Computed values

Calculations on LaPd<sub>2</sub>Al (R-3m, #166) with HSE06 yield an atomic volume of 20.9 Å³/atom.